Computed values

In7As6Sb [R3m] by r2SCAN50+SOC → computed E_g^dir 1.532 eV
RuPtZnAl [F-43m] by HSE06 → softest optical mode frequency at q = 0 (negative if unstable) 179.7 cm-1
La2YScO8 [Cm] by PBEsol → bulk modulus B_0 143 GPa
MgNbPt2 [P4/mmm] by PET-OMAD-S (machine-learned potential) (remark: without LO-TO splitting) → ω_max(Γ) 293 cm-1
CaBeZn2S4 [P3m1] by LDA → atomic volume 19.5 Å³/atom
Mn2FeAl3 [P4/mmm], +4.5% shear strain between [001] and [110] by optB86b-vdW → electronic density of states near the Fermi level (within about 0.2 eV) 0.727 states/eV per atom, spin polarization near E_F -44.20 %, largest atomic spin magnetic moment 2.002 μB
Ir4Ga4AlB [C2/m] by PBEsol → Debye temperature from elastic wave velocities 295.4 K
Sr4GeSe5 [I4] by vdW-DF2 → atomic volume 32.1 Å³/atom
AlBN2 [Cm], biaxially strained by +1% in the (010) plane, cell otherwise fixed by HSE06 → computed energy band gap 3.52 eV
VFeCoGe [F-43m], on the lattice of VFeCoSi by r2SCAN → electronic density of states near the Fermi level (within about 0.2 eV) 0.304 states/eV per atom, mean magnitude of the group velocity on the Fermi surface 2.306 10⁵ m/s, spin polarization near E_F 90.04 %, largest atomic spin magnetic moment 1.203 μB
Au2SnSb2 [C2/m] by HSE06 → electronic density of states near the Fermi level (within about 0.4 eV) 0.404 states/eV per atom
strontium carbonate [R3m], +2% strain along [1-100], no Poisson relaxation by r2SCAN → static dielectric constant 8.4; vs expt.: unstrained SrCO3 (strontianite, Pnma): static permittivity = 8.85 (at 1 MHz)
RuAu3 [Pm-3m] by HISS+SOC (remark: without LO-TO splitting) → ω_max(Γ) 170 cm-1
LaPd2Au [P4/mmm] by HSE06 → stiffness matrix element C13 79.03 GPa, stiffness matrix element C33 152.8 GPa, stiffness matrix element C44 12.46 GPa, Poisson's ratio (Voigt–Reuss–Hill average) 0.398, longitudinal sound velocity v_l (polycrystalline) 3.449 km/s, transverse wave speed c_T in a polycrystalline solid 1.420 km/s
VCuAl [I4mm] by PBEsol → Debye temperature from elastic wave velocities 496.1 K
AgCu2I4 [I-4] by GFN1-xTB (tight binding) → stiffness matrix element C33 27.71 GPa, stiffness matrix element C44 11.27 GPa, Poisson's ratio (Voigt–Reuss–Hill average) 0.280, longitudinal sound velocity v_l (polycrystalline) 2.296 km/s, transverse wave speed c_T in a polycrystalline solid 1.270 km/s, Debye temperature from elastic wave velocities 131.6 K